Computed values

zinc-blende GaAs (F-43m), C on As's site next to interstitial H, charge 0, atom: C with 1 H at 1.11 Å and 3 Ga at 2.03 to 2.04 Å, part of the defect by r2SCAN ΔSCF (remark: such values missed their lab check; one k-point can split like atoms by about 0.3 eV) → C 1s XPS chemical shift vs. C on the As site (q = -1) 0.32 eV, C 1s initial-state CLS vs. C_As (q = -1) 0.04 eV, final-state relaxation contribution to the C 1s BE shift (reference: C on the As sublattice at charge -1) 0.28 eV
OH-terminated α-cristobalite SiO2(101) bearing 4.9 single Si–OH groups per square nanometer, C atom (in C2H7HfO3; bonded to 3 H and O; one of 2 alike) of the adsorbed product of the step O-Hf(OMe)3* + H2O → O-Hf(OH)(OMe)2* + MeOH (earlier: Hf(OMe)4 monomer binds at O-H and loses OMe as MeOH), coverage 0.61 × 10¹⁴ cm⁻² by PBEsol ΔSCF on r2SCAN+rVV10 geometries (remark: not checked against measurements; the product may have lower forms) → binding-energy shift of the C 1s photoemission line relative to C attached to 3 H and one O in gaseous tetramethoxyhafnium -0.10 eV
Si(100)-(2×1), with one OH and one H on each dimer, and every OH on the same side of the row, C atom (in C4H8O; bonded to 3 H and C) of reacted butanal (inserted into a surface Si-Si bond), coverage 0.85 per nm² by PBEsol ΔSCF on r2SCAN+rVV10 geometries (remark: not checked against measurements; other products may be lower) → core-level C 1s binding-energy shift (relative to C bonded to 3 H and C in gaseous butanal) -1.37 eV
clean, distorted cubic TaN(100) surface, C atom (bonded to 2 C and O, and to Ta of the surface) of intact adsorbed hexafluoroacetylacetone (enol), coverage 0.65 × 10¹⁴ cm⁻² by r2SCAN ΔSCF on r2SCAN+rVV10 geometries (remark: not checked against measurements; the thin slab distorts; the surface is metastable, as it has a lower form; the slab is probably too thin, so it may be 0.4 eV off) → core-level C 1s binding-energy shift (relative to C bonded to O and 2 C in gaseous Hhfac, 1.31, 1.36 and 1.52 Å from its heavy neighbours, after adding the adsorbate-free surface's work function) -4.65 eV, initial-state part of the C 1s shift (relative to C bonded to O and 2 C in gaseous Hhfac, 1.31, 1.36 and 1.52 Å from its heavy neighbours, after adding the adsorbate-free surface's work function) -2.18 eV, final-state (screening) part of the C 1s shift (relative to C bonded to O and 2 C in gaseous Hhfac, 1.31, 1.36 and 1.52 Å from its heavy neighbours, after adding the adsorbate-free surface's work function) -2.47 eV
hydroxylated monoclinic HfO2(-111), with 2.3 terminal OH and 2.3 bridging OH per nm², C atom (bonded to H, 2 C and Ru; one of 5 alike) of intact adsorbed (2,4-dimethylpentadienyl)(ethylcyclopentadienyl)ruthenium, coverage 0.76 per nm² by HSE06 ΔSCF on r2SCAN+rVV10 geometries (remark: not checked against measurements) → core-level C 1s binding-energy shift (relative to C bonded to H, 2 C and Ru in gaseous Ru(EtCp)(dmpd), 1.43, 1.43 and 2.19 Å from its heavy neighbours) 0.04 eV
C (Fd-3m), O on C's site, charge -2, atom: C with 3 C at 1.45 to 1.46 Å, 2.1 Å from the defect by r2SCAN ΔSCF (remark: such values missed their lab check) → C 1s core-level shift relative to the perfect crystal -5.69 eV, initial-state term of ΔEB(C 1s) (defective minus perfect crystal) -5.28 eV, final-state contribution to the C 1s core-level shift relative to the perfect crystal -0.41 eV
hydroxylated α-Al2O3(0001), with 15.3 bridging OH per nm², C atom (in CH3Al; bonded to 3 H and Al) of the adsorbed product of the step O-H* + O-AlMe2* → (O)2AlMe* + CH4 (earlier: AlMe3 monomer binds at O-H and loses Me as CH4), coverage 0.73 per nm² by PBEsol ΔSCF on r2SCAN+rVV10 geometries (remark: not checked against measurements; the product may have lower forms) → C 1s binding energy shift relative to C bonded to 3 H and Al in gas-phase trimethylaluminum -1.35 eV
adsorbate-free CoSi2(111) cut to expose an intact Si-Co-Si sandwich layer, C atom (bonded to 2 H, N and C; one of 4 alike) of intact adsorbed Hf(NEtMe)4, coverage 0.91 × 10¹⁴ cm⁻² by PBEsol ΔSCF on r2SCAN+rVV10 geometries (remark: not checked against measurements; the hole is probably overscreened in this small cell; a charge-transfer final state, so the main line may lie higher) → core-level C 1s binding-energy shift (relative to C bonded to 2 H, N and C in gaseous Hf(NEtMe)4, after adding the adsorbate-free surface's work function) 0.67 eV
bare, unpassivated (100) MgO, C atom (bonded to H and 2 C) of intact adsorbed acetylacetone (enol), coverage 0.71 × 10¹⁴ cm⁻² by HSE06 ΔSCF on r2SCAN+rVV10 geometries (remark: not checked against measurements; at best metastable, as a reacted form is lower; less sure, as electrons probably drifted into a level that the hole pulls down) → ΔEB(C 1s) relative to gas-phase acacH (C bonded to H and 2 C) -0.12 eV
Ru(0001), with a full layer of H in fcc hollows, C atom (in CH4, which has no bond to the surface; bonded to 4 H) of reacted CH3 (turned into CH4 (with H from the slab, with no bond to the surface)), coverage 0.99 per nm² by PBEsol ΔSCF on r2SCAN+rVV10 geometries (remark: not checked against measurements; other products may be lower) → C 1s chemical shift from carbon bonded to 4 H in the free CH4 molecule, vacuum-referenced by adding the adsorbate-free surface's work function -1.84 eV
pristine copper (100) substrate, C atom (bonded to H, N and C, and to Cu of the surface; one of 2 alike) of intact adsorbed pyridine, coverage 0.99 × 10¹⁴ cm⁻² by r2SCAN ΔSCF on r2SCAN+rVV10 geometries (remark: not checked against measurements) → core-level C 1s binding-energy shift (relative to C bonded to H, N and C in gaseous pyridine, after adding the adsorbate-free surface's work function) -1.85 eV, initial-state part of the C 1s shift (relative to C bonded to H, N and C in gaseous pyridine, after adding the adsorbate-free surface's work function) 1.52 eV, final-state (screening) part of the C 1s shift (relative to C bonded to H, N and C in gaseous pyridine, after adding the adsorbate-free surface's work function) -3.37 eV
bare β-Si3N4(0001), C atom (in CH3; bonded to 3 H, and to Si of the surface; one of 3 alike) of reacted AlMe3 (split into Al (on N) and 3 × CH3 (on Si)), coverage 0.67 per nm² by PBEsol ΔSCF on r2SCAN+rVV10 geometries (remark: not checked against measurements; the surface is metastable, as it has a lower form; other products may be lower) → C 1s binding energy shift relative to C bonded to 3 H and Al in gas-phase trimethylaluminum -0.05 eV
pristine (-111) facet of m-ZrO2, C atom (bonded to 3 H and O) of intact adsorbed MeOH, coverage 0.75 × 10¹⁴ cm⁻² by r2SCAN ΔSCF on r2SCAN+rVV10 geometries (remark: not checked against measurements) → C 1s XPS chemical shift from C bound to 3 H and one O in gaseous methanol -0.80 eV, initial-state part of the C 1s shift (relative to C bonded to 3 H and O in gaseous MeOH) 0.77 eV, final-state (screening) part of the C 1s shift (relative to C bonded to 3 H and O in gaseous MeOH) -1.57 eV
bare Rh(111), C atom (bonded to H and C, and to 2 Rh of the surface; one of 2 alike) of intact adsorbed C2H2, coverage 1.01 per nm² by r2SCAN ΔSCF on r2SCAN+rVV10 geometries (remark: not checked against measurements) → C 1s core-level shift relative to C bonded to H and C in gas-phase C2H2 (adsorbate-free surface's work function added) -2.76 eV, initial-state part of the C 1s shift (relative to C bonded to H and C in gaseous C2H2, after adding the adsorbate-free surface's work function) 1.62 eV, final-state (screening) part of the C 1s shift (relative to C bonded to H and C in gaseous C2H2, after adding the adsorbate-free surface's work function) -4.38 eV
Mo(110), with half a layer of O in threefold hollows (2×1), C atom (in CH3; bonded to 3 H, and to 3 Mo of the surface) of reacted AlMe3 (split into C2H6Al (on O) and CH3 (on Mo)), coverage 0.89 per nm² by RPBE ΔSCF on r2SCAN+rVV10 geometries (remark: not checked against measurements; other products may be lower) → ΔEB(C 1s) relative to C bound to 3 H and Al in gaseous Me3Al, after adding the work function Φ of the adsorbate-free surface -0.74 eV
bare W(110), C atom (in CO; bonded to O, and to 4 W of the surface) of reacted tricarbonyl(1,3-cyclohexadiene)ruthenium (split into C8H8O2Ru (on W) and CO (on W)), coverage 0.88 per nm² by r2SCAN ΔSCF on r2SCAN+rVV10 geometries (remark: not checked against measurements; other products may be lower) → core-level C 1s binding-energy shift (relative to C bonded to O and Ru in gaseous Ru(chd)(CO)3, after adding the adsorbate-free surface's work function) -3.36 eV, initial-state part of the C 1s shift (relative to C bonded to O and Ru in gaseous Ru(chd)(CO)3, after adding the adsorbate-free surface's work function) -0.06 eV, final-state (screening) part of the C 1s shift (relative to C bonded to O and Ru in gaseous Ru(chd)(CO)3, after adding the adsorbate-free surface's work function) -3.30 eV